Computed values

ZnHgSnGeP$_{4}$ in I$\bar{4}$, no. 82 by SCAN (remark: doubtful: it includes the strain energy of another functional's geometry) -> mixing energy relative to Hg$_{2}$SnGeP$_{4}$ and Zn$_{2}$SnGeP$_{4}$ in the I$\bar{4}$ structure -4.447 meV/atom